Computed values

crystal	symmetry	system	functional	remark	result
clean monoclinic HfO2(001) surface	-	surface Hf atom (bonded to 6 O, and to O of the adsorbate; 1.2 Å below the adsorbate-free surface's top heavy atom) beside intact adsorbed CO2, areal coverage of 0.95 per square nanometer	HSE06 ΔSCF on r²SCAN+rVV10 geometries	its lab check passed, but had no case like this; the surface is metastable, as it has a lower form; less sure for a transition metal in a compound	Hf 4f7/2 chemical shift referenced to the substrate's own Hf 4f7/2 line 0.33 eV
cubic MgO	Fm-3m	sodium-for-magnesium substitution neighboring a sodium-for-magnesium substitution, most stable geometry for each charge state	HSE06	not checked against measurements	relaxation volume (charge state -1, electron reservoir at the VBM) 11.5 Å^3; defect relaxation volume in charge state -1 at EF = E_CBM 1.2 Å^3
Al2O3 on In0.5Ga0.5As(001) (As-term.)	-	added O atom (bonded to 1 Ga at 1.82 Å and 1 In at 2.03 Å with an angle of 132°; 1.6 Å into the In0.5Ga0.5As from the interface) at an As dangling bond (backed by one As, one Ga and one In) with O in place of the As (charge -2; 1.6 Å into the In0.5Ga0.5As from the interface) in a stack	PBEsol ΔSCF on HSE06 geometries	atoms' shifts narrowly missed their lab check; one small model of the interface; the alloy is an ordered stand-in; includes a wider rearrangement of the stack; includes this model's interface dipole	ΔEB(O 1s) referenced to the average line position inside the a-Al2O3 layer without the defect -3.71 eV; initial-state term of the O 1s XPS chemical shift, measured from the mean peak position within the amorphous Al2O3 layer of the model without the defect -1.91 eV; final-state relaxation component of the oxygen 1s photoemission shift from the average line inside the amorphous Al2O3 before the defect is introduced -1.80 eV
silicon dangling bond with three carbon back bonds near the interface between SiO2 and the polar surfaces of 4H-SiC	-	0.8 Å into the 4H-SiC from interface 1, the Si face, (0001), of 4H-SiC against SiO2, total charge 0, reaction: Si• + HF → Si-F + H	r²SCAN+rVV10	one path at one site in one model; not checked against measurements	energy of the separated products relative to the separated reactants -0.16 eV
reconstructed NH2,NH-terminated amorphous Si3N4 after addition of HF at 5.2 per nm²	-	recoil ejection of NH3 from the surface, NH3 kicked as a whole along the outward surface normal, no covalent bonds to the surface, N 2.21 Å below the highest atom, 1.16 nm² cell, 0 K	HSE06 on r²SCAN geometries	not checked against measurements; a learned potential made the glass	neutral NH3 removal energy at frozen geometry 0.39 eV
3C-SiC	F-43m	manganese-for-silicon substitution, neutral defect with 3 unpaired electrons	r²SCAN	rough, as its electronic state depends on the k-points; rough, as an atom is too loosely held to be harmonic; sensitive to a small gap between the defect's levels	k_stretch(Mn–C) for the 3 nearest C atoms 9.3 eV/Å²; k_stretch(Mn–C) for the 4th nearest C 8.9 eV/Å²
CH2CCHCHCHCHCC adsorbed on Al/Cu-terminated θ-CuAl2(101)	-	-	rev-vdW-DF2	-	Bader charge on the adsorbate (net) -4.44 e; ΔWF on adsorption, 1.41 nm² per adsorbate -0.30 eV; highest harmonic vibrational frequency of the adsorbate 3042 cm^-1
TiN(100) (clean surface)	-	intact adsorbed CF3, areal coverage of 0.86 per square nanometer	r²SCAN on r²SCAN+rVV10 geometries	-	work function (WF) of the surface with the adsorbed species 3.58 eV
α-cristobalite SiO2(101) surface with 4.9 single silanol groups/nm²	-	reaction O-B(OMe)2* + H2O → O-B(OH)(OMe)* + MeOH (co-reactant's ligand exchange; following O-H* + B(OMe)3 → O-B(OMe)2* + MeOH; the grafted B is bonded to one O of the surface), lateral cell size 1.63 nm²	HSE06-D3(BJ)//r²SCAN+rVV10 with a ωB97M-V cluster correction	not checked against measurements	ΔE_ads of the pre-reaction complex (negative when bound) -0.74 eV; final-state energy with the by-product desorbed, referenced to the isolated reactants 0.35 eV; energy of reaction with all products still adsorbed, relative to the isolated reactants -0.41 eV; energy of desorption of the volatile reaction product 0.75 eV
amorphous In-Zn oxide (In:Zn = 1:2)	-	In atom (bonded to 5 O at 2.11 to 2.17 Å), defect-free, quenched sample 3	r²SCAN with semicore states	such values missed their lab check, which had only other elements; a learned potential made the glass	quadrupole coupling constant C_Q of ¹¹⁵In 248 MHz
the reaction Si2Cl6* → 2 SiCl3* on Ni/Si-terminated NiSi(111) precovered with 6.9 CO per nm²	-	1.16 nm² cell	harmonic transition-state theory on RPBE//rev-vdW-DF2	the surface itself rearranges; only an estimate, as no saddle converged; may be too fast, as any rise to the separated fragments isn't counted; the reactant is unbound in this method, so this means little	log10(kf/s⁻¹) at 200 °C -31.4; log10(kf/s⁻¹) at 300 °C -23.8; log10(kf/s⁻¹) at 400 °C -18.5
amorphous InGaZnO_x (In/Ga/Zn molar ratio 1/2/1)	-	O atom (bonded to 1 In, 1 Ga and 2 Zn; 2.99 Å from the defect) at an O vacancy holding one H (charge +1; as H on metal; the missing O was bonded to 1 In and 2 Ga; nearest metals Ga at 1.6 Å, Ga at 2.8 Å, In at 2.8 Å, In at 2.9 Å and Zn at 3.2 Å)	HSE06 on r²SCAN geometries	such values missed their lab check; a learned potential made the glass	NQCC C_Q for ¹⁷O -2.03 MHz